Calculated properties

## thermal Rh ALD on Rh(211) using Rh(EtCp)(chd) and N2H4, doses: 10 Pa for 2 s then 100 Pa for 10 s, with 5 s purges, chd: 1,3-cyclohexadiene
a mean-field microkinetic model on optB88-vdW//rev-vdW-DF2 (worse than guessing on published processes) results
remark: this model missed its lab check; every site acts as a step edge in the model; the precursor already loosens a ligand as it lands; the model has no sink for the precursor's carbon, so any that stays limits growth; self-limited growth
net Rh growth per cycle (400 °C): 3.8 atoms/nm²